Experiment gives Mn2CoO4 (spinel) a saturation moment per atom of 0.014 μB (4 K). Mn₂CoO₄ [I4₁/a, No. 88] was studied in r2SCAN+rVV10, where its magnetic moment per atom equals 0.7 μB per atom.
In the lab, Fe2NiO4 (Fd-3m) shows an ordered moment of 4.73 μB (for Fe, octahedral site, neutron diffraction). In the lab, Fe2NiO4 (spinel, Fd-3m) shows a saturation magnetisation of 0.34 T (saturation). Within r2SCAN, Fe₂NiO₄ [R3m, No. 160] is found to have a site magnetic moment (max.) of 3.84 μB, a μ_0M_s of 0.80 T and a ferromagnetic stabilization energy relative to the lowest competing magnetic order of -196 meV per magnetic atom.